Computed values

DFT (r2SCAN) run on diamond cubic Si (space group #227), platinum–fluorine defect pair (Pt_Si–F_i), Cs configuration, almost trigonal C3v, q = +1 (remark: further local modes may be missing) finished: length of the F–Si bond at the defect center in a supercell of 64 lattice sites with single-k-point sampling = 1.623 Å, net spin magnetic moment = 0 μB
HSE06 at r2SCAN's lattice run on α-quartz SiO2, fluorine–germanium defect pair (FO–GeSi), defect charge 0, C1 point symmetry finished: length of the defect's F-Si bond = 1.570 Å